Relaxed structures from a DFT study of a neutral Ga atom on Ge's site in clean Ge(001)-2×1, strained by −3.0% in its plane

They can include metastable forms and reference structures, such as a clean host or a free molecule. Learned potentials proposed many of the starting structures, and made any amorphous part.

A slab (GaGe111H16), relaxed in r2SCAN+rVV10 with the first 32 atoms held:
128
Lattice="10.975 0 0 0 10.975 0 0 0 32.5" pbc="T T F"
H 3.304 0.56 6
H 8.791 0.56 6
H 4.928 2.184 6
H 10.415 2.184 6
H 0.56 3.304 6
H 6.047 3.304 6
H 2.184 4.928 6
H 7.671 4.928 6
H 3.304 6.047 6
H 8.791 6.047 6
H 4.928 7.671 6
H 10.415 7.671 6
H 0.56 8.791 6
H 6.047 8.791 6
H 2.184 10.415 6
H 7.671 10.415 6
Ge 4.116 1.372 7.026
Ge 9.603 1.372 7.026
Ge 1.372 4.116 7.026
Ge 6.859 4.116 7.026
Ge 4.116 6.859 7.026
Ge 9.603 6.859 7.026
Ge 1.372 9.603 7.026
Ge 6.859 9.603 7.026
Ge 0 0 8.47
Ge 5.487 0 8.47
Ge 2.744 2.744 8.47
Ge 8.231 2.744 8.47
Ge 0 5.487 8.47
Ge 5.487 5.487 8.47
Ge 2.744 8.231 8.47
Ge 8.231 8.231 8.47
Ge 1.372 1.371 9.903
Ge 6.859 1.372 9.91
Ge 4.116 4.116 9.91
Ge 9.602 4.116 9.904
Ge 1.372 6.859 9.91
Ge 6.86 6.859 9.904
Ge 4.115 9.604 9.903
Ge 9.603 9.603 9.91
Ge 2.744 0 11.346
Ge 0 2.743 11.343
Ge 8.231 5.487 11.347
Ge 5.487 8.232 11.343
Ge 8.231 0 11.357
Ge 5.488 2.744 11.358
Ge 2.744 5.487 11.357
Ge 0 8.231 11.358
Ge 4.11 1.368 12.793
Ge 9.608 1.377 12.791
Ge 1.366 4.11 12.79
Ge 6.863 4.121 12.795
Ge 4.121 6.866 12.79
Ge 9.599 6.854 12.795
Ge 1.377 9.607 12.793
Ge 6.854 9.598 12.791
Ge 0.004 0.005 14.24
Ge 2.731 2.734 14.242
Ge 8.245 2.755 14.241
Ge 5.49 5.495 14.242
Ge 10.972 5.48 14.242
Ge 2.756 8.241 14.242
Ge 8.217 8.219 14.242
Ge 5.483 10.97 14.24
Ge 1.365 1.37 15.703
Ge 6.864 1.376 15.657
Ge 4.106 4.119 15.661
Ge 9.608 4.12 15.707
Ge 1.381 6.857 15.661
Ge 6.854 6.855 15.707
Ge 4.122 9.605 15.703
Ge 9.597 9.599 15.657
Ge 8.23 0 17.102
Ge 5.49 2.754 17.093
Ge 2.743 5.488 17.12
Ge 10.971 8.222 17.093
Ge 2.743 0 17.16
Ge 0.001 2.744 17.172
Ge 8.231 5.487 17.17
Ge 5.486 8.23 17.172
Ge 4.139 1.404 18.556
Ge 9.573 1.353 18.576
Ge 1.386 4.139 18.593
Ge 6.834 4.094 18.578
Ge 4.101 6.836 18.593
Ge 9.627 6.881 18.578
Ge 1.348 9.571 18.556
Ge 6.888 9.622 18.576
Ge 5.5 0.026 20.01
Ge 8.176 2.697 20.041
Ge 2.816 2.801 20.034
Ge 2.671 8.174 20.034
Ge 8.286 8.278 20.041
Ge 10.961 10.949 20.01
Ge 5.508 5.495 20.054
Ge 10.953 5.481 20.054
Ge 1.396 1.38 21.343
Ge 4.088 9.598 21.343
Ge 9.511 4.121 21.424
Ge 6.948 6.857 21.424
Ge 6.826 1.347 21.559
Ge 4.159 4.148 21.565
Ge 1.328 6.826 21.565
Ge 9.637 9.627 21.56
Ge 2.741 0.001 22.807
Ge 0.002 2.738 22.753
Ge 5.483 8.239 22.752
Ge 8.232 -0.001 23.034
Ge 2.743 5.487 23.035
Ga 8.229 5.488 22.974
Ge 5.486 2.738 23.068
Ge 0.002 8.235 23.069
Ge 4.14 6.978 24.35
Ge 3.923 1.453 24.417
Ge 9.597 1.506 24.375
Ge 1.349 3.995 24.351
Ge 1.565 9.519 24.419
Ge 6.868 9.466 24.376
Ge 7.003 3.958 24.526
Ge 9.46 7.013 24.525
Ge 0.734 0.677 25.203
Ge 10.248 4.893 25.243
Ge 6.214 6.077 25.242
Ge 4.756 10.296 25.202
Ge 2.315 2.429 26.066
Ge 8.699 3.074 26.119
Ge 7.763 7.895 26.118
Ge 3.175 8.544 26.065

A slab (GaGe111H16), relaxed in r2SCAN+rVV10 with the first 32 atoms held:
128
Lattice="10.975 0 0 0 10.975 0 0 0 32.5" pbc="T T F"
H 3.304 0.56 6
H 8.791 0.56 6
H 4.928 2.184 6
H 10.415 2.184 6
H 0.56 3.304 6
H 6.047 3.304 6
H 2.184 4.928 6
H 7.671 4.928 6
H 3.304 6.047 6
H 8.791 6.047 6
H 4.928 7.671 6
H 10.415 7.671 6
H 0.56 8.791 6
H 6.047 8.791 6
H 2.184 10.415 6
H 7.671 10.415 6
Ge 4.116 1.372 7.026
Ge 9.603 1.372 7.026
Ge 1.372 4.116 7.026
Ge 6.859 4.116 7.026
Ge 4.116 6.859 7.026
Ge 9.603 6.859 7.026
Ge 1.372 9.603 7.026
Ge 6.859 9.603 7.026
Ge 0 0 8.47
Ge 5.487 0 8.47
Ge 2.744 2.744 8.47
Ge 8.231 2.744 8.47
Ge 0 5.487 8.47
Ge 5.487 5.487 8.47
Ge 2.744 8.231 8.47
Ge 8.231 8.231 8.47
Ge 1.372 1.372 9.903
Ge 6.859 1.372 9.91
Ge 4.116 4.115 9.91
Ge 9.603 4.116 9.904
Ge 1.372 6.86 9.91
Ge 6.86 6.859 9.904
Ge 4.115 9.604 9.903
Ge 9.603 9.603 9.91
Ge 2.744 0 11.346
Ge 0.001 2.744 11.343
Ge 8.231 5.488 11.347
Ge 5.487 8.231 11.343
Ge 8.231 0 11.357
Ge 5.488 2.744 11.358
Ge 2.744 5.487 11.357
Ge 0 8.231 11.358
Ge 4.111 1.367 12.794
Ge 9.609 1.378 12.79
Ge 1.366 4.111 12.791
Ge 6.865 4.12 12.795
Ge 4.121 6.865 12.791
Ge 9.597 6.855 12.795
Ge 1.376 9.609 12.793
Ge 6.853 9.597 12.79
Ge 0.009 0.012 14.242
Ge 2.738 2.74 14.24
Ge 8.239 2.746 14.242
Ge 5.499 5.501 14.241
Ge 10.963 5.474 14.241
Ge 2.749 8.235 14.24
Ge 8.223 8.229 14.242
Ge 5.478 10.963 14.242
Ge 1.374 1.378 15.703
Ge 6.862 1.363 15.661
Ge 4.119 4.121 15.657
Ge 9.599 4.111 15.707
Ge 1.368 6.854 15.657
Ge 6.863 6.864 15.707
Ge 4.113 9.597 15.703
Ge 9.6 9.613 15.661
Ge 8.231 0.001 17.121
Ge 5.497 2.747 17.093
Ge 2.743 5.488 17.102
Ge 10.965 8.228 17.093
Ge 2.744 0 17.16
Ge -0.001 2.743 17.172
Ge 8.231 5.488 17.17
Ge 5.488 8.232 17.172
Ge 4.147 1.396 18.556
Ge 9.579 1.358 18.593
Ge 1.39 4.145 18.576
Ge 6.838 4.091 18.577
Ge 4.097 6.83 18.576
Ge 9.624 6.884 18.578
Ge 1.339 9.579 18.556
Ge 6.883 9.618 18.593
Ge 5.544 0.073 20.034
Ge 2.769 2.757 20.009
Ge 5.441 5.432 20.041
Ge 0.046 5.543 20.041
Ge 2.718 8.219 20.01
Ge 10.918 10.903 20.034
Ge 8.238 2.766 20.054
Ge 8.224 8.21 20.055
Ge 1.365 1.347 21.343
Ge 4.121 9.63 21.343
Ge 9.597 4.208 21.425
Ge 6.863 6.769 21.424
Ge 6.893 1.415 21.565
Ge 4.092 4.081 21.559
Ge 1.396 6.893 21.559
Ge 9.57 9.559 21.566
Ge 2.743 0.002 22.807
Ge 0.005 2.742 22.751
Ge 5.48 8.235 22.752
Ge 8.232 0 23.036
Ge 2.744 5.487 23.033
Ga 8.23 5.489 22.976
Ge 5.484 2.742 23.069
Ge 0.006 8.232 23.069
Ge 6.742 9.576 24.35
Ge 4.201 1.178 24.419
Ge 9.723 1.397 24.35
Ge 1.238 4.121 24.373
Ge 4.251 6.851 24.375
Ge 1.29 9.797 24.417
Ge 6.703 4.259 24.526
Ge 9.762 6.715 24.528
Ge 2.07 2.012 25.204
Ge 8.824 3.472 25.242
Ge 7.64 7.5 25.242
Ge 3.422 8.963 25.201
Ge 0.316 0.432 26.064
Ge 10.646 5.017 26.119
Ge 5.819 5.955 26.12
Ge 5.175 10.543 26.064

A slab (GaGe111H16), relaxed in r2SCAN+rVV10 with the first 32 atoms held:
128
Lattice="10.975 0 0 0 10.975 0 0 0 32.5" pbc="T T F"
H 3.304 0.56 6
H 8.791 0.56 6
H 4.928 2.184 6
H 10.415 2.184 6
H 0.56 3.304 6
H 6.047 3.304 6
H 2.184 4.928 6
H 7.671 4.928 6
H 3.304 6.047 6
H 8.791 6.047 6
H 4.928 7.671 6
H 10.415 7.671 6
H 0.56 8.791 6
H 6.047 8.791 6
H 2.184 10.415 6
H 7.671 10.415 6
Ge 4.116 1.372 7.026
Ge 9.603 1.372 7.026
Ge 1.372 4.116 7.026
Ge 6.859 4.116 7.026
Ge 4.116 6.859 7.026
Ge 9.603 6.859 7.026
Ge 1.372 9.603 7.026
Ge 6.859 9.603 7.026
Ge 0 0 8.47
Ge 5.487 0 8.47
Ge 2.744 2.744 8.47
Ge 8.231 2.744 8.47
Ge 0 5.487 8.47
Ge 5.487 5.487 8.47
Ge 2.744 8.231 8.47
Ge 8.231 8.231 8.47
Ge 1.372 1.372 9.904
Ge 6.859 1.372 9.91
Ge 4.116 4.116 9.907
Ge 9.603 4.116 9.904
Ge 1.372 6.859 9.91
Ge 6.86 6.86 9.904
Ge 4.116 9.603 9.904
Ge 9.603 9.603 9.909
Ge 2.743 0 11.347
Ge 0 2.744 11.347
Ge 8.231 5.488 11.347
Ge 5.488 8.231 11.347
Ge 8.231 0 11.356
Ge 5.486 2.745 11.355
Ge 2.745 5.486 11.356
Ge 0 8.231 11.356
Ge 4.11 1.371 12.792
Ge 9.606 1.376 12.793
Ge 1.37 4.11 12.792
Ge 6.861 4.121 12.792
Ge 4.121 6.861 12.792
Ge 9.599 6.856 12.793
Ge 1.376 9.606 12.793
Ge 6.856 9.599 12.793
Ge 0.005 0.005 14.241
Ge 5.483 0 14.238
Ge 2.733 2.733 14.247
Ge 8.237 2.753 14.24
Ge -0.001 5.483 14.238
Ge 5.492 5.492 14.245
Ge 2.753 8.237 14.24
Ge 8.221 8.221 14.243
Ge 1.366 1.366 15.707
Ge 6.858 1.378 15.665
Ge 4.113 4.113 15.668
Ge 9.608 4.119 15.693
Ge 1.377 6.858 15.664
Ge 6.858 6.857 15.707
Ge 4.119 9.608 15.693
Ge 9.601 9.601 15.664
Ge 8.229 0.002 17.107
Ge 5.486 2.744 17.116
Ge 2.743 5.486 17.116
Ge 0.002 8.23 17.107
Ge 10.967 2.747 17.159
Ge 8.239 5.484 17.159
Ge 5.484 8.239 17.158
Ge 2.747 10.967 17.159
Ge 4.114 1.397 18.575
Ge 9.576 1.355 18.578
Ge 1.397 4.114 18.575
Ge 6.839 4.111 18.573
Ge 4.111 6.839 18.572
Ge 9.625 6.88 18.578
Ge 1.355 9.576 18.579
Ge 6.88 9.625 18.578
Ge 5.498 0.025 20.024
Ge 8.166 2.693 20.038
Ge 2.817 2.817 20.048
Ge 0.024 5.498 20.024
Ge 5.457 5.457 20.032
Ge 2.694 8.165 20.037
Ge 8.288 8.288 20.04
Ge 10.958 10.959 20.027
Ge 1.394 1.398 21.354
Ge 9.582 4.1 21.374
Ge 6.871 6.874 21.353
Ge 4.097 9.584 21.374
Ge 6.819 1.356 21.575
Ga 4.149 4.147 21.56
Ge 1.358 6.817 21.574
Ge 9.631 9.63 21.56
Ge 2.745 0.012 22.802
Ge 0.01 2.75 22.803
Ge 8.218 5.487 22.806
Ge 5.484 8.221 22.806
Ge 8.229 0.002 23.049
Ge 0.003 8.227 23.047
Ge 5.47 2.769 23.058
Ge 2.771 5.469 23.058
Ge 3.989 1.413 24.422
Ge 9.557 1.527 24.41
Ge 1.419 3.986 24.424
Ge 7.009 4.052 24.426
Ge 9.454 6.899 24.41
Ge 4.055 7.007 24.426
Ge 6.905 9.45 24.413
Ge 1.528 9.554 24.41
Ge 0.701 0.699 25.228
Ge 6.184 6.181 25.236
Ge 10.273 4.785 25.254
Ge 4.787 10.265 25.251
Ge 2.368 2.362 26.085
Ge 8.611 3.117 26.104
Ge 7.858 7.852 26.087
Ge 3.117 8.606 26.105

A slab (GaGe111H16), relaxed in r2SCAN+rVV10 with the first 32 atoms held:
128
Lattice="10.975 0 0 0 10.975 0 0 0 32.5" pbc="T T F"
H 3.304 0.56 6
H 8.791 0.56 6
H 4.928 2.184 6
H 10.415 2.184 6
H 0.56 3.304 6
H 6.047 3.304 6
H 2.184 4.928 6
H 7.671 4.928 6
H 3.304 6.047 6
H 8.791 6.047 6
H 4.928 7.671 6
H 10.415 7.671 6
H 0.56 8.791 6
H 6.047 8.791 6
H 2.184 10.415 6
H 7.671 10.415 6
Ge 4.116 1.372 7.026
Ge 9.603 1.372 7.026
Ge 1.372 4.116 7.026
Ge 6.859 4.116 7.026
Ge 4.116 6.859 7.026
Ge 9.603 6.859 7.026
Ge 1.372 9.603 7.026
Ge 6.859 9.603 7.026
Ge 0 0 8.47
Ge 5.487 0 8.47
Ge 2.744 2.744 8.47
Ge 8.231 2.744 8.47
Ge 0 5.487 8.47
Ge 5.487 5.487 8.47
Ge 2.744 8.231 8.47
Ge 8.231 8.231 8.47
Ge 1.372 1.372 9.904
Ge 6.859 1.372 9.91
Ge 4.115 4.115 9.907
Ge 9.603 4.116 9.904
Ge 1.373 6.859 9.91
Ge 6.86 6.86 9.904
Ge 4.115 9.603 9.904
Ge 9.603 9.603 9.909
Ge 2.744 0 11.347
Ge 0 2.744 11.347
Ge 8.231 5.488 11.347
Ge 5.488 8.231 11.347
Ge 8.231 0 11.356
Ge 5.486 2.745 11.355
Ge 2.745 5.486 11.356
Ge 0 8.231 11.356
Ge 4.11 1.37 12.792
Ge 9.607 1.375 12.793
Ge 1.37 4.11 12.792
Ge 6.861 4.122 12.792
Ge 4.122 6.861 12.792
Ge 9.6 6.855 12.793
Ge 1.375 9.607 12.793
Ge 6.855 9.6 12.793
Ge 0.01 0.01 14.243
Ge 2.739 2.739 14.245
Ge 8.232 2.748 14.237
Ge 5.498 5.498 14.247
Ge 10.969 5.478 14.24
Ge 2.748 8.232 14.238
Ge 8.226 8.227 14.241
Ge 5.478 10.969 14.24
Ge 1.374 1.373 15.707
Ge 6.853 1.373 15.664
Ge 4.118 4.118 15.668
Ge 9.599 4.112 15.693
Ge 1.373 6.854 15.664
Ge 6.866 6.865 15.707
Ge 4.112 9.598 15.693
Ge 9.605 9.606 15.664
Ge 8.229 0.002 17.107
Ge 5.487 2.745 17.116
Ge 2.745 5.488 17.116
Ge 0.001 8.23 17.107
Ge 10.967 2.747 17.158
Ge 8.239 5.484 17.159
Ge 5.485 8.239 17.159
Ge 2.747 10.967 17.158
Ge 4.12 1.392 18.573
Ge 9.581 1.351 18.578
Ge 1.393 4.12 18.572
Ge 6.834 4.117 18.575
Ge 4.117 6.834 18.575
Ge 9.63 6.876 18.579
Ge 1.351 9.581 18.577
Ge 6.876 9.63 18.578
Ge 5.538 0.065 20.038
Ge 8.206 2.733 20.024
Ge 2.774 2.775 20.031
Ge 5.415 5.414 20.048
Ge 0.066 5.537 20.038
Ge 2.733 8.207 20.024
Ge 8.247 8.248 20.027
Ge 10.919 10.918 20.041
Ge 1.357 1.362 21.352
Ge 9.621 4.135 21.374
Ge 6.833 6.837 21.354
Ge 4.13 9.625 21.374
Ge 6.875 1.412 21.575
Ga 4.085 4.082 21.56
Ge 1.414 6.873 21.574
Ge 9.577 9.575 21.56
Ge 2.743 0.016 22.805
Ge 0.009 2.747 22.805
Ge 8.218 5.486 22.803
Ge 5.48 8.222 22.803
Ge 8.23 0.002 23.049
Ge 0.005 8.228 23.048
Ge 5.463 2.76 23.058
Ge 2.762 5.46 23.057
Ge 4.181 1.221 24.427
Ge 9.756 1.326 24.412
Ge 1.224 4.174 24.424
Ge 6.819 4.241 24.423
Ge 9.654 6.702 24.411
Ge 4.245 6.811 24.425
Ge 6.705 9.647 24.409
Ge 1.334 9.753 24.409
Ge 2.052 2.046 25.237
Ge 7.534 7.528 25.228
Ge 8.941 3.443 25.253
Ge 3.449 8.933 25.253
Ge 0.379 0.372 26.086
Ge 10.602 5.112 26.105
Ge 5.869 5.863 26.085
Ge 5.117 10.595 26.104

A slab (GaGe111H16), relaxed in r2SCAN+rVV10 with the first 32 atoms held:
128
Lattice="10.975 0 0 0 10.975 0 0 0 32.5" pbc="T T F"
H 3.304 0.56 6
H 8.791 0.56 6
H 4.928 2.184 6
H 10.415 2.184 6
H 0.56 3.304 6
H 6.047 3.304 6
H 2.184 4.928 6
H 7.671 4.928 6
H 3.304 6.047 6
H 8.791 6.047 6
H 4.928 7.671 6
H 10.415 7.671 6
H 0.56 8.791 6
H 6.047 8.791 6
H 2.184 10.415 6
H 7.671 10.415 6
Ge 4.116 1.372 7.026
Ge 9.603 1.372 7.026
Ge 1.372 4.116 7.026
Ge 6.859 4.116 7.026
Ge 4.116 6.859 7.026
Ge 9.603 6.859 7.026
Ge 1.372 9.603 7.026
Ge 6.859 9.603 7.026
Ge 0 0 8.47
Ge 5.487 0 8.47
Ge 2.744 2.744 8.47
Ge 8.231 2.744 8.47
Ge 0 5.487 8.47
Ge 5.487 5.487 8.47
Ge 2.744 8.231 8.47
Ge 8.231 8.231 8.47
Ge 1.372 1.372 9.903
Ge 6.859 1.372 9.91
Ge 4.116 4.116 9.91
Ge 9.602 4.116 9.904
Ge 1.372 6.859 9.91
Ge 6.86 6.86 9.902
Ge 4.116 9.603 9.904
Ge 9.603 9.603 9.91
Ge 2.743 0 11.344
Ge 0 2.743 11.344
Ge 8.23 5.489 11.345
Ge 5.489 8.23 11.345
Ge 8.231 0 11.358
Ge 5.487 2.744 11.358
Ge 2.744 5.487 11.358
Ge 0 8.231 11.358
Ge 4.109 1.366 12.792
Ge 9.608 1.378 12.793
Ge 1.366 4.11 12.793
Ge 6.863 4.123 12.792
Ge 4.123 6.863 12.792
Ge 9.597 6.855 12.793
Ge 1.378 9.608 12.793
Ge 6.855 9.597 12.793
Ge 0.005 0.005 14.241
Ge 2.733 2.733 14.243
Ge 8.242 2.759 14.24
Ge 5.492 5.492 14.246
Ge 10.967 5.481 14.24
Ge 2.759 8.242 14.24
Ge 8.22 8.22 14.245
Ge 5.481 10.968 14.24
Ge 1.368 1.367 15.705
Ge 6.859 1.379 15.652
Ge 4.11 4.111 15.664
Ge 9.602 4.124 15.708
Ge 1.378 6.86 15.652
Ge 6.856 6.855 15.71
Ge 4.124 9.602 15.708
Ge 9.601 9.601 15.661
Ge 8.223 0.005 17.095
Ge 5.49 2.743 17.105
Ge 2.742 5.49 17.105
Ge 0.005 8.224 17.095
Ge 10.974 2.746 17.166
Ge 8.228 5.489 17.18
Ge 5.489 8.228 17.179
Ge 2.746 10.974 17.166
Ge 4.138 1.393 18.577
Ge 9.571 1.355 18.568
Ge 1.393 4.138 18.578
Ge 6.816 4.104 18.586
Ge 4.104 6.816 18.585
Ge 9.619 6.903 18.575
Ge 1.356 9.571 18.568
Ge 6.902 9.619 18.575
Ge 5.502 0.001 20.025
Ge 8.168 2.695 20.033
Ge 2.798 2.798 20.041
Ge 0 5.503 20.025
Ge 2.695 8.167 20.032
Ge 10.957 10.957 20.005
Ge 5.5 5.501 20.069
Ge 8.272 8.273 20.052
Ge 1.378 1.381 21.345
Ge 9.565 4.105 21.382
Ga 6.898 6.901 21.41
Ge 4.102 9.568 21.381
Ge 9.632 9.63 21.536
Ge 6.827 1.342 21.559
Ge 4.147 4.145 21.554
Ge 1.344 6.825 21.559
Ge 2.731 0.002 22.783
Ge 0 2.736 22.784
Ge 8.23 5.489 22.854
Ge 5.486 8.235 22.855
Ge 5.491 2.747 23.048
Ge 2.749 5.489 23.048
Ge 10.973 8.237 23.033
Ge 8.24 10.972 23.033
Ge 3.969 1.392 24.379
Ge 9.549 1.527 24.401
Ge 1.399 3.965 24.381
Ge 7.019 4.038 24.449
Ge 9.472 6.925 24.44
Ge 4.041 7.016 24.449
Ge 1.528 9.545 24.402
Ge 6.933 9.468 24.443
Ge 0.694 0.69 25.196
Ge 10.274 4.812 25.25
Ge 6.164 6.16 25.229
Ge 4.817 10.265 25.247
Ge 2.366 2.36 26.052
Ge 8.62 3.091 26.128
Ge 7.841 7.834 26.096
Ge 3.093 8.615 26.128

A slab (GaGe111H16), relaxed in r2SCAN+rVV10 with the first 32 atoms held:
128
Lattice="10.975 0 0 0 10.975 0 0 0 32.5" pbc="T T F"
H 3.304 0.56 6
H 8.791 0.56 6
H 4.928 2.184 6
H 10.415 2.184 6
H 0.56 3.304 6
H 6.047 3.304 6
H 2.184 4.928 6
H 7.671 4.928 6
H 3.304 6.047 6
H 8.791 6.047 6
H 4.928 7.671 6
H 10.415 7.671 6
H 0.56 8.791 6
H 6.047 8.791 6
H 2.184 10.415 6
H 7.671 10.415 6
Ge 4.116 1.372 7.026
Ge 9.603 1.372 7.026
Ge 1.372 4.116 7.026
Ge 6.859 4.116 7.026
Ge 4.116 6.859 7.026
Ge 9.603 6.859 7.026
Ge 1.372 9.603 7.026
Ge 6.859 9.603 7.026
Ge 0 0 8.47
Ge 5.487 0 8.47
Ge 2.744 2.744 8.47
Ge 8.231 2.744 8.47
Ge 0 5.487 8.47
Ge 5.487 5.487 8.47
Ge 2.744 8.231 8.47
Ge 8.231 8.231 8.47
Ge 1.372 1.372 9.903
Ge 6.86 1.372 9.91
Ge 4.115 4.115 9.91
Ge 9.603 4.116 9.904
Ge 1.372 6.86 9.91
Ge 6.859 6.859 9.902
Ge 4.116 9.603 9.904
Ge 9.603 9.603 9.91
Ge 2.744 0.001 11.344
Ge 0 2.744 11.344
Ge 8.23 5.488 11.345
Ge 5.488 8.23 11.345
Ge 8.231 0 11.358
Ge 5.487 2.744 11.358
Ge 2.744 5.487 11.358
Ge 0 8.231 11.358
Ge 4.111 1.366 12.793
Ge 9.609 1.378 12.793
Ge 1.366 4.111 12.793
Ge 6.863 4.122 12.793
Ge 4.122 6.863 12.793
Ge 9.595 6.856 12.792
Ge 1.378 9.609 12.792
Ge 6.855 9.595 12.792
Ge 0.011 0.011 14.243
Ge 2.739 2.739 14.241
Ge 8.237 2.751 14.24
Ge 5.499 5.499 14.245
Ge 10.959 5.476 14.24
Ge 2.751 8.238 14.24
Ge 8.226 8.226 14.246
Ge 5.476 10.959 14.24
Ge 1.376 1.376 15.705
Ge 6.859 1.365 15.652
Ge 4.117 4.118 15.661
Ge 9.594 4.116 15.708
Ge 1.364 6.86 15.652
Ge 6.863 6.863 15.71
Ge 4.116 9.594 15.708
Ge 9.608 9.609 15.664
Ge 8.228 0.002 17.105
Ge 5.494 2.739 17.095
Ge 2.738 5.496 17.095
Ge 0 8.229 17.105
Ge 10.973 2.745 17.166
Ge 8.23 5.49 17.179
Ge 5.491 8.23 17.179
Ge 2.745 10.972 17.166
Ge 4.148 1.388 18.568
Ge 9.581 1.351 18.578
Ge 1.388 4.148 18.568
Ge 6.816 4.099 18.575
Ge 4.1 6.817 18.576
Ge 9.615 6.902 18.586
Ge 1.35 9.581 18.577
Ge 6.903 9.615 18.585
Ge 5.552 0.049 20.033
Ge 8.216 2.744 20.025
Ge 2.761 2.762 20.005
Ge 0.049 5.551 20.033
Ge 2.743 8.216 20.025
Ge 10.921 10.921 20.041
Ge 5.446 5.446 20.052
Ge 8.218 8.219 20.069
Ge 1.362 1.367 21.345
Ge 9.613 4.155 21.382
Ga 6.817 6.822 21.409
Ge 4.15 9.618 21.381
Ge 4.089 4.086 21.536
Ge 6.894 1.399 21.559
Ge 1.402 6.891 21.559
Ge 9.574 9.571 21.554
Ge 2.742 0.015 22.783
Ge 0.007 2.745 22.784
Ge 8.229 5.49 22.853
Ge 5.482 8.233 22.854
Ge 5.482 2.745 23.033
Ge 2.748 5.478 23.033
Ge 10.973 8.227 23.049
Ge 8.23 10.969 23.049
Ge 4.176 1.214 24.403
Ge 9.755 1.344 24.382
Ge 1.218 4.168 24.4
Ge 6.796 4.247 24.44
Ge 4.252 6.785 24.443
Ge 1.353 9.749 24.378
Ge 6.704 9.675 24.447
Ge 9.684 6.699 24.451
Ge 2.057 2.05 25.199
Ge 8.909 3.446 25.25
Ge 7.559 7.552 25.228
Ge 3.454 8.9 25.247
Ge 0.386 0.378 26.051
Ge 10.631 5.098 26.128
Ge 5.884 5.876 26.096
Ge 5.106 10.623 26.128

A slab (GaGe111H16), relaxed in r2SCAN+rVV10 with the first 32 atoms held:
128
Lattice="10.975 0 0 0 10.975 0 0 0 32.5" pbc="T T F"
H 3.304 0.56 6
H 8.791 0.56 6
H 4.928 2.184 6
H 10.415 2.184 6
H 0.56 3.304 6
H 6.047 3.304 6
H 2.184 4.928 6
H 7.671 4.928 6
H 3.304 6.047 6
H 8.791 6.047 6
H 4.928 7.671 6
H 10.415 7.671 6
H 0.56 8.791 6
H 6.047 8.791 6
H 2.184 10.415 6
H 7.671 10.415 6
Ge 4.116 1.372 7.026
Ge 9.603 1.372 7.026
Ge 1.372 4.116 7.026
Ge 6.859 4.116 7.026
Ge 4.116 6.859 7.026
Ge 9.603 6.859 7.026
Ge 1.372 9.603 7.026
Ge 6.859 9.603 7.026
Ge 0 0 8.47
Ge 5.487 0 8.47
Ge 2.744 2.744 8.47
Ge 8.231 2.744 8.47
Ge 0 5.487 8.47
Ge 5.487 5.487 8.47
Ge 2.744 8.231 8.47
Ge 8.231 8.231 8.47
Ge 1.371 1.372 9.904
Ge 6.858 1.374 9.909
Ge 4.118 4.115 9.909
Ge 9.601 4.117 9.903
Ge 1.373 6.859 9.91
Ge 6.861 6.857 9.903
Ge 4.115 9.602 9.904
Ge 9.604 9.604 9.91
Ge 2.743 0 11.347
Ge 10.971 2.744 11.344
Ge 5.487 8.227 11.345
Ge 8.232 0.004 11.357
Ge 5.488 2.744 11.362
Ge 2.748 5.488 11.357
Ge 8.231 5.487 11.351
Ge 0 8.231 11.359
Ge 4.109 1.365 12.796
Ge 9.604 1.381 12.797
Ge 1.367 4.111 12.783
Ge 6.864 4.12 12.799
Ge 4.124 6.861 12.797
Ge 9.6 6.856 12.795
Ge 1.377 9.608 12.795
Ge 6.855 9.598 12.783
Ge 0.003 0.006 14.245
Ge 2.725 2.736 14.238
Ge 0.001 5.479 14.238
Ge 2.756 8.24 14.247
Ge 8.217 8.227 14.239
Ge 5.486 10.963 14.237
Ge 8.24 2.755 14.257
Ge 5.493 5.491 14.255
Ge 1.366 1.37 15.707
Ge 6.841 1.378 15.662
Ge 4.113 4.094 15.661
Ge 9.604 4.14 15.706
Ge 1.377 6.86 15.664
Ge 6.877 6.852 15.705
Ge 4.122 9.605 15.707
Ge 9.597 9.602 15.664
Ge 8.227 0.009 17.104
Ge 5.505 2.765 17.116
Ge 2.753 5.485 17.106
Ge 0.004 8.236 17.11
Ge 2.744 0 17.172
Ge 10.965 2.746 17.168
Ge 8.217 5.473 17.183
Ge 5.491 8.22 17.167
Ge 4.141 1.403 18.557
Ge 9.568 1.36 18.586
Ge 1.395 4.136 18.574
Ga 6.841 4.094 18.573
Ge 4.103 6.828 18.588
Ge 9.62 6.881 18.558
Ge 1.355 9.581 18.576
Ge 6.883 9.623 18.573
Ge 5.503 0.023 20.017
Ge 8.153 2.7 20.037
Ge 2.806 2.801 20.031
Ge 0.005 5.5 20.02
Ge 5.488 5.453 20.03
Ge 2.691 8.171 20.037
Ge 8.284 8.278 20.032
Ge 10.957 10.961 20.024
Ge 1.386 1.4 21.367
Ge 9.582 4.079 21.371
Ge 6.858 6.888 21.377
Ge 4.101 9.588 21.367
Ge 6.85 1.337 21.563
Ge 4.139 4.157 21.565
Ge 1.343 6.822 21.561
Ge 9.626 9.625 21.56
Ge 2.739 0.003 22.796
Ge 0.011 2.755 22.824
Ge 8.229 5.49 22.796
Ge 5.49 8.253 22.828
Ge 5.485 2.736 23.034
Ge 10.974 8.226 23.044
Ge 2.737 5.481 23.06
Ge 8.232 10.965 23.059
Ge 3.979 1.402 24.405
Ge 9.555 1.52 24.419
Ge 1.436 3.962 24.449
Ge 7.003 4.063 24.402
Ge 9.463 6.888 24.412
Ge 4.062 7.011 24.419
Ge 1.519 9.556 24.405
Ge 6.932 9.449 24.454
Ge 0.694 0.693 25.235
Ge 10.288 4.781 25.247
Ge 6.176 6.172 25.231
Ge 4.812 10.271 25.242
Ge 2.39 2.343 26.097
Ge 8.596 3.119 26.086
Ge 7.867 7.821 26.098
Ge 3.113 8.612 26.09
